Computed values

Ir(111) slab with a p(2×2) array of O adatoms in threefold fcc positions (¼ monolayer), O atom (bonded to C, and to Ir of the surface) of intact adsorbed acetic acid, coverage 0.98 × 10¹⁴ cm⁻² by r²SCAN+rVV10 (remark: at best metastable, as a reacted form is lower) → bond length O-C 1.24 Å, bond length O-Ir (to the surface) 2.12 Å, height above the adsorbate-free surface's top heavy atom 0.9 Å
monoclinic HfO2 (P21/c), As on O's site, charge 0, spin 1/2, on the O site with 3 Hf at a mean 2.08 Å, about C1 symmetry by DD-PBE0 on HSE06 geometries (remark: this charge is never the stable one) → net spin on all the As atoms 0.57 electrons, net spin on all the Hf atoms 0.11 electrons, net spin on all the O atoms 0.32 electrons
zinc-blende AlAs, point defect Cu_i by HSE06 + a hydrogenic model with r²SCAN's band mass (remark: a lower state may be missing; less sure for a partly filled d or f shell; this method missed its lab check) → transition level above valence band (+1/0) 2.05 eV, transition level below conduction band (+1/0) 0.04 eV
gaseous W(PF3)6 by PBE0-D3(BJ) → dipole moment 0.01 D, HOMO energy -7.88 eV, calculated HOMO-LUMO gap 6.36 eV, zero-point energy 171.1 kJ/mol, standard entropy at 298 K 794 J/(mol K), harmonic wavenumber of the strongest infrared band 918 cm-1